Simulation summary

With MACE-MPA-0+D3(BJ) (machine-learned potential), we obtain for ordered Mg0.5Zn0.5Al2O4 (F-43m, no. 216) a lowest q = 0 optical phonon frequency ν_opt (minus sign if imaginary) of 198.7 cm-1.
Calculations on silicon carbide (Imm2, no. 44) with PBE yield a lowest q = 0 optical phonon frequency ν_opt (minus sign if imaginary) of 307.3 cm-1.
With PBEsol, we obtain for Mn2OSe (P-4m2, no. 115) a lowest q = 0 optical phonon frequency ν_opt (minus sign if imaginary) of 90.46 cm-1.
With PET-OMAD-S (machine-learned potential), we obtain for BiAlPAs (P3m1, no. 156) a lowest q = 0 optical phonon frequency ν_opt (minus sign if imaginary) of 36.70 cm-1.
With PET-OMAD-S (machine-learned potential), we obtain for TaNbSe3 (P21/m, no. 11) a lowest q = 0 optical phonon frequency ν_opt (minus sign if imaginary) of 76.19 cm-1.
With SevenNet-0 (machine-learned potential), we obtain for CdMg3O4 (Cm) a lowest q = 0 optical phonon frequency ν_opt (minus sign if imaginary) of 90.94 cm-1.
Calculations on SnMoS2Se2 (P-6m2, no. 187) (+2% (0001) biaxial strain) with rev-vdW-DF2 yield a lowest q = 0 optical phonon frequency ν_opt (minus sign if imaginary) of -56.75 cm-1.
With PET-OMat-S (machine-learned potential), we obtain for MoHfS4 (Cmmm) a lowest q = 0 optical phonon frequency ν_opt (minus sign if imaginary) of 50.00 cm-1.
With MACE-MPA-0 (machine-learned potential), we obtain for NbRuCoAg (Pmmm, no. 47) (remark: doubtful: it relaxed to a cell whose proportions differ from the given one's by over 8%) a lowest q = 0 optical phonon frequency ν_opt (minus sign if imaginary) of 101.3 cm-1.
With SevenNet-l3i5 (machine-learned potential), we obtain for ordered In0.5Al0.5P0.5Sb0.5 (P-4m2, no. 115) (-2% uniaxial strain parallel to [100]) a lowest q = 0 optical phonon frequency ν_opt (minus sign if imaginary) of 50.69 cm-1.
Calculations on ordered AlSe0.75S0.25 (P3m1, no. 156) (+1.5% (0001) biaxial strain) with PBE+D3(BJ) yield a lowest q = 0 optical phonon frequency ν_opt (minus sign if imaginary) of 24.46 cm-1 and an average ε_∞ of 6.533.
Calculations on HfGe (P-3m1, no. 164) with PET-MAD-S 1.6 (machine-learned potential) yield a lowest q = 0 optical phonon frequency ν_opt (minus sign if imaginary) of 75.02 cm-1.
With PBEsol, we obtain for zincblende aluminum phosphide (-1.5% uniaxial strain parallel to [001]) a lowest q = 0 optical phonon frequency ν_opt (minus sign if imaginary) of 435.2 cm-1, an average ε_∞ of 8.334, a long-wavelength index of refraction (isotropic average) of 2.887 and a birefringence (n_e − n_o) of -0.019. Experiment gives unstrained AlP (F-43m) an electronic permittivity of 7.54 and a refractive index of 2.97 (at the band-gap energy).
With PET-OMAD-S+D3(BJ) (machine-learned potential), we obtain for WMoS2Se2 (P-6m2) (+3% biaxial strain in the (0001) plane, other dimensions held) a lowest q = 0 optical phonon frequency ν_opt (minus sign if imaginary) of 31.02 cm-1.
Calculations on Ta2NbC2Si (I4mm, no. 107) with MACE-MPA-0 (machine-learned potential) yield a lowest q = 0 optical phonon frequency ν_opt (minus sign if imaginary) of 72.59 cm-1.
Calculations on AgCu2In (F-43m, no. 216) with MACE-MPA-0 (machine-learned potential) yield a lowest q = 0 optical phonon frequency ν_opt (minus sign if imaginary) of 102.6 cm-1.